formula & symmetry & system & functional & remark & result \\
\hline
MnSnAgTe$_{3}$ & P2$_{1}$/m, #11 & - & DFT-PBEsol & - & density of states within about 0.4 eV of the Fermi level 0.403 states/eV per atom; spin polarisation near the Fermi level 36.09 %; shear modulus (Hill average) 13.46 GPa; Young's modulus (Hill average) 37.03 GPa; largest spin moment on one atom 3.812 μB; Poisson's ratio (Hill average) 0.375 \\
Sr$_{8}$Sb$_{5}$S & I$\bar{4}$, #82 & - & BLYP & - & density of states within about 0.4 eV of the Fermi level 0.545 states/eV per atom \\
Cr$_{3}$Zr$_{2}$Si & P6$_{3}$/mmc, #194 & neutral Zr monovacancy, 36 atoms per supercell & DFT (LDA) & - & density of states within about 0.4 eV of the Fermi level 0.931 states/eV per atom \\
SnTi$_{3}$C & Cmcm, #63 & neutral C monovacancy, 30 atoms per supercell & HSEsol & - & density of states within about 0.4 eV of the Fermi level 0.533 states/eV per atom \\
Pd$_{4}$HfMg$_{3}$ & I4/mmm, #139 & neutral Pd antisite on the Mg site (next to 4 Hf, 2 Mg and 8 Pd), 32 atoms per supercell & DFT-PBEsol & - & density of states within about 0.4 eV of the Fermi level 0.545 states/eV per atom \\
AlAu$_{5}$Mn & P4/mmm, #123 & - & rMS-RPBEl & - & density of states within about 0.4 eV of the Fermi level 0.319 states/eV per atom; largest spin moment on one atom 4.310 μB \\
ordered SrMg$_{2}$In$_{0.5}$Ga$_{1.5}$ & P$\bar{4}$m2, #115 & neutral Mg antisite on the Ga site (5-fold site), 30 atoms per supercell & DFT (LDA) & - & density of states within about 0.4 eV of the Fermi level 0.514 states/eV per atom \\
Ga$_{4}$InAu$_{3}$Ca$_{2}$ & P$\bar{4}$m2, #115 & - & DFT (r2SCAN) & - & density of states within about 0.4 eV of the Fermi level 0.397 states/eV per atom \\
InFe$_{4}$Ta & F$\bar{4}$3m, #216 & neutral In antisite on the Ta site, 24 atoms per supercell & HISS & - & density of states within about 0.4 eV of the Fermi level 0.429 states/eV per atom; spin polarisation near the Fermi level -40.19 %; net spin moment of the cell 40.47 μB; largest spin moment on one atom 3.010 μB \\
ScHCl & R$\bar{3}$m, #166 & - & r2SCAN+D3(BJ)-ATM & - & density of states within about 0.4 eV of the Fermi level 0.247 states/eV per atom \\
Al$_{4}$N$_{2}$PSb & Cm, #8 & - & DFT (r2SCAN) & doubtful: the cells may differ in a second way, such as a distortion that only some of them made, so their differences needn't come from the stated change & density of states within about 0.4 eV of the Fermi level 0.154 states/eV per atom \\
Ni$_{9}$Ti$_{2}$Zr & C2/m, #12 & Mo incorporated on the Ti sublattice, on 1 of 6 sublattice sites & r2SCAN+rVV10 & - & density of states within about 0.4 eV of the Fermi level 0.423 states/eV per atom \\
Sn$_{4}$AgRu & Fmmm, #69 & neutral Ru self-interstitial, 24 atoms per supercell & DFT (r2SCAN) & - & density of states within about 0.4 eV of the Fermi level 0.329 states/eV per atom \\
Bi$_{2}$Ti$_{6}$As & P31m, #157 & - & v2-sregTM & - & density of states within about 0.4 eV of the Fermi level 0.944 states/eV per atom \\
Ga$_{2}$Cu$_{3}$Sc & P6$_{3}$/mmc, #194 & Mn incorporated on the Sc sublattice, on 1 of 6 sublattice sites & DFT (r2SCAN) & - & density of states within about 0.4 eV of the Fermi level 0.354 states/eV per atom; spin polarisation near the Fermi level -0.51 %; net spin moment of the cell 4.034 μB; largest spin moment on one atom 4.163 μB \\
ordered Hf$_{0.5}$Ti$_{0.5}$VSe$_{4}$ & C2/m, #12 & - & r2SCAN+D3(BJ) & - & density of states within about 0.4 eV of the Fermi level 0.401 states/eV per atom; spin polarisation near the Fermi level 66.10 %; largest spin moment on one atom 1.421 μB \\